Calculated properties

compound & space group & system & theory & remark & result \\
\hline
ordered GaP0.2As0.4Sb0.4 & P1, #1 & Li_i^{×}, 30-atom cell, from the pure elements & MACE-MPA-0 (machine-learned potential) & - & defect formation energy -0.42 eV \\
CeIr2Ge2 (100) surface & P4/nmm, #129 & 8.4 Å film & SOGGA & - & electronic DOS in a window of about ±0.2 eV centered on the Fermi energy 1.142 states/eV per atom; largest local spin magnetic moment μ_spin 0.032 μ_B \\
NiCuF6 & R-3, #148 & - & DFT-r2SCAN & doubtful & net spin moment 0.12 μB per atom \\
GdSI & Pmmn & - & r²SCAN+D3(BJ) & doubtful: it includes the strain energy of another functional's geometry & formation enthalpy -2.19 eV/atom \\